Calculated properties

harmonic transition-state theory on optB88-vdW//rev-vdW-DF2 gives the Al(CH$_{3}$)$_{2}$ClF + TiF$_{3}$ → Ti(CH$_{3}$)F$_{3}$ + Al(CH$_{3}$)ClF reaction with all species adsorbed on Al-terminated Al$_{3}$Ti(110) (remark: the same calculation in rev-vdW-DF2 missed its lab check on barriers) a log₁₀(k_−1/s⁻¹), reverse step, per site with θ = 1 for each reacting adsorbate, T = 300 °C of -1.8.
scalar-relativistic PBE0 gives an isolated pair of neutral Mg and Cl atoms (lowest electronic state found, head-on collision, by centre-of-mass energy) (remark: not checked against measurements) a turning-point distance for a collision energy of 1 eV of 1.638 Å, a turning-point distance for a collision energy of 3 eV of 1.564 Å, a turning-point distance for a collision energy of 10 eV of 1.403 Å, a turning-point distance for a collision energy of 30 eV of 1.171 Å, a turning-point distance for a collision energy of 100 eV of 0.846 Å and a turning-point distance for a collision energy of 300 eV of 0.609 Å.
r2SCAN+rVV10 predicts that N at the coherently matched interface of an h-BN bilayer with Cu(111) (1 solute per 0.66 nm², 1:1 surface unit cell match, twist angle 0°, BN strain 0.7% and 0.7%) (remark: not checked against measurements; an idealized interface, with no sites tried inside the BN) has an E$_{FS}$^seg, bulk Cu interstitial site to Cu fracture surface (negative if bound) of -0.69 eV.
r2SCAN+rVV10//rev-vdW-DF2 gives solid Rh(cod)(C5H6B) (C5H6B has SMILES B1C=CC=C[CH-]1) (molecular crystal, space group P21/c, 4 formula units per primitive cell, an ordered model of a disordered crystal) (remark: the same calculation in rev-vdW-DF2 missed its lab check on differences between like compounds; the crystal's bond lengths may be wrong, to judge by measurements) an E$_{sub}$ (no ZPE or thermal corrections) of 105.3 kJ/mol and a ΔH$_{subl}$ at 298 K (est., static energy less 2RT) of 100.4 kJ/mol.
HSE06+rVV10 on r2SCAN+rVV10 geometries predicts that Mg (single atom) / free-standing pristine hexagonal SiO$_{2}$ bilayer (remark: the same calculation in r2SCAN+rVV10 missed its lab check) has a binding energy at the global-minimum site with respect to the free atom, positive if bound of 0.13 eV and an energy at the top of the pass-through barrier, relative to the atom far from the sheet of 1.19 eV.
harmonic transition-state theory on r2SCAN+rVV10//rev-vdW-DF2 predicts that the reaction Mo((CH3)3CN)2* → Mo((CH3)3CN)* + (CH3)3CN* on Si-terminated tetragonal MoSi2(112) (remark: the same calculation in rev-vdW-DF2 missed its lab check on barriers; the saddle has no imaginary mode on a rigid slab; a much lower path may exist) has a decadic logarithm of the forward rate coefficient in s⁻¹ at 200 °C of -1.8, a decadic logarithm of the forward rate coefficient in s⁻¹ at 300 °C of 0.6, a decadic logarithm of the forward rate coefficient in s⁻¹ at 400 °C of 2.4 and a log₁₀(k_−1/s⁻¹), reverse step, per site with θ = 1 for each reacting adsorbate, T = 300 °C of -0.6.
PBEsol (partly with r2SCAN force constants) + T-matrix gives the point defect $\mathrm{Tl_{Si}}$ in diamond cubic Si (charge state -1) (remark: not checked against measurements) a resonance frequency for phonon scattering of 1.6 THz.
B2GP-PLYP-D3(BJ)//ωB97X-D3(BJ) gives the unimolecular decomposition of SnFBr$_{3}$(g) to SnFBr$_{2}$(g) and Br(g) (remark: not checked against measurements) a bond dissociation energy at 0 K of 2.96 eV.